Simulation summary

Within r2SCAN+D3(BJ), the (001) facet of MgZnSi2O6 in No. 15 (5.0 Å thin film) is found to have a surface energy of 1.47 J/m^2.
The (100) surface of Sc4Ru3Fe in I4/mmm (4.5 Å film) was studied in GGA-PBEsol, where its surface energy equals 1.79 J/m^2.
The (10-11) facet of Zr3O2 in No. 167 (13.8 Å thin film) was studied in MS-PBEl (remark: doubtful: it includes the strain energy of another functional's geometry), where its surface energy equals 1.59 J/m^2.
The (100) facet of Zr2TiGeO8 in No. 44 (9.9 Å thin film) was studied in GGA-PBEsol, where its surface energy equals 1.02 J/m^2.
Within GGA-PBEsol, the (100) facet of CaGa2SiN4 in No. 121 (9.8 Å thin film) is found to have a surface energy of 2.21 J/m^2.
The (110) facet of Mn2FeGa in No. 225 (4.1 Å thin film) was studied in LDA (remark: doubtful: it includes the strain energy of another functional's geometry), where its surface energy equals 2.41 J/m^2.
The (11-20) facet of RbGeO6I in No. 149 (5.1 Å thin film) was studied in r²SCAN, where its surface energy equals 0.77 J/m^2.
Within r²SCAN, the (11-20) facet of SrPtAs in No. 187 (4.3 Å thin film) is found to have a surface energy of 0.85 J/m^2.